DFT results

Task: estimate the an optimally tuned hybrid (PBE-based) result for SrP2O6 (P21/c).
Answer: tuned short-range exact-exchange mixing parameter 38.5 % and spread Ω of the Wannier function used in the optimal tuning 1.05 Å²

Q: What does a fit to the RPA's screening (on r2SCAN's bands) give for orthorhombic Mg2CdSe3 (Cmc21)?
A: The range-separation parameter is 1.16 Å⁻¹.

Q: What does DFT (r2SCAN) give for the (221) face of Heusler ScNi2In (spin polarization neglected)?
A: The work function φ is 3.64 eV.

Q: What does HSEsol give for monoclinic Ag2Ga2Te3S (C2)?
A: The ε∞ is 8.25, the lowest zone-centre optical mode frequency is 34 cm-1 and the highest phonon frequency at Γ with the non-analytical term correction is 353 cm-1.

Task: estimate the Boltzmann equation in r2SCAN, with Hf's mass set to 91.2 result for monoclinic Hf3SnO8 (P2) (temperature: 300, mass of: Hf, mass: 91.2).
Answer: wave-like tunneling fraction of the lattice thermal conductivity at 300 K from the Boltzmann transport equation in r2SCAN with the mass of one element altered 3.04 %, four-phonon contribution to the total scattering rate of heat-carrying phonons at 300 K with one element's mass modified (BTE, r2SCAN) 2.7 %, Λ50 at 300 K (phonon BTE, r2SCAN, mass of one element changed) 49.6 nm, κL along a at 300 K (BTE, r2SCAN, one element's mass modified) 13.98 W/(m K), b-direction κph at 300 K from the Peierls–Boltzmann equation at the r²SCAN level, with one element assigned a different atomic mass 9.90 W/(m K) and c-axis lattice thermal conductivity at 300 K from the Boltzmann transport equation in r2SCAN with the atomic mass of one element altered 13.83 W/(m K)

Task: estimate the DFT (r2SCAN) result for the (11-22) face of hexagonal Nb2MnFe3 (P63/mmc).
Answer: surface energy 2.57 J/m2

Q: What does DFT (r2SCAN) give for orthorhombic Sr3CaO4 (Cmmm)?
A: The V/N is 16.3 Å^3/atom.

Task: estimate the DFT (r2SCAN) result for Co2Ga2Ge (P-3m1).
Answer: crystal density 8.25 g/cm^3, energy above the convex hull of competing phases 16 meV per atom, cohesive energy per atom 3.95 eV/atom and N(EF) 0.61 per eV per atom